First-principles data

1. breakup of surface-bound CH3OH into adsorbed CH3 and OH fragments on the (211) face of rhodium already carrying 2.8 CH2CHCH2 per square nanometer, supercell area of 1.07 nm²: optB88-vdW//rev-vdW-DF2 (remark: not checked against measurements) ΔrE for separately adsorbed species -0.33 eV
2. reaction Mo((CH3)3CNH)((CH3)3CN)(NH2)* → Mo((CH3)3CNH2)((CH3)3CN)(NH)* on Mo/N-terminated β-Mo2N(001): r2SCAN+rVV10//rev-vdW-DF2 (remark: this method puts whole depositions too far uphill; the program warned about an electronic state) ΔrE for separately adsorbed species 0.78 eV
3. reaction Al(Me-amd)I* → Al(Me-amd)* + I* on Al-terminated NiAl(100), Me-amd: N,N'-dimethylacetamidinate: RPBE//rev-vdW-DF2 (remark: this method puts whole depositions too far uphill) ΔrE for separately adsorbed species 0.02 eV
4. CH3C(CH3)NCHCH2(a) → CH3C(CH3)NCHCH(a) + H(a) on the Al-terminated (10-11) face of Ni2Al3: optB88-vdW//rev-vdW-DF2 (remark: not checked against measurements) ΔrE for separately adsorbed species 0.25 eV